Calculated properties

| formula | space group | system | method | isotropic ¹⁹F hyperfine coupling a [MHz] | axial ¹⁹F hyperfine coupling b (A∥ = a + 2b) [MHz] | net spin on the atom (in its Voronoi cell) [electrons] |
|---|---|---|---|---|---|---|
| wurtzite gallium nitride | P63mc, #186 | tin-fluorine pair (Sn(Ga)–F(i)), charge +1, spin 1/2, about C1 symmetry, nucleus: F with 1 Ga at 1.90 Å, 1 N at 2.16 Å and 1 Sn at 2.23 Å, part of the defect, 2.16 Å from the atom with the most spin | DD-PBE0 on HSE06 geometries | 313 | 120 | 0.063 |